HSE06 hybrid DFT predicts that the La_Zr–La_Zr pair in monoclinic ZrO2 (charge -1, spin 1/2, about C1 symmetry, nucleus: O with 3 Zr at 2.05 to 2.18 Å, 2.84 Å from the atom with the most spin) (remark: this charge is never the stable one) has a p-orbital spin population in the atom's PAW sphere of 0.025 electrons.